DFT results

Crystal & System & Theory & Remark & Result \\
\hline
Ge(100)-(2×1), with one H on each dimer atom & reaction Ge-H* + Si2Cl6 → Ge-Si(SiCl3)Cl2* + HCl (ligand exchange on a hydrogen-ended surface; SiCl3 = trichlorosilyl), 1.28 nm² cell & r2SCAN+rVV10 & - & H-Cl distance at the transition state (a bond that the reaction forms) 1.88 Å; Si-Ge distance at the transition state (a bond that the reaction forms) 2.80 Å; Ge-H distance at the transition state (a bond that the reaction breaks) 1.83 Å; Si-Cl distance at the transition state (a bond that the reaction breaks) 2.94 Å; lower bound on the transition state's imaginary frequency 511 cm-1 \\
hydroxylated rutile SnO$_{2}$(110) with 4.7 terminal OH and 4.7 bridging OH per nm² & reaction O-SnCl3* + H2O → O-SnCl2(OH)* + HCl (co-reactant's ligand exchange; following O-H* + SnCl4 → O-SnCl3* + HCl; the grafted Sn is bonded to one O and one OH of the surface), in-plane supercell area 1.29 nm² & r2SCAN+rVV10 & sensitive to the slab's thickness & H-Cl distance at the transition state (a bond that the reaction forms) 1.43 Å; Sn-O distance at the transition state (a bond that the reaction forms) 2.05 Å; O-H distance at the transition state (a bond that the reaction breaks) 1.37 Å; Sn-Cl distance at the transition state (a bond that the reaction breaks) 3.35 Å; lower bound on the transition state's imaginary frequency 115 cm-1 \\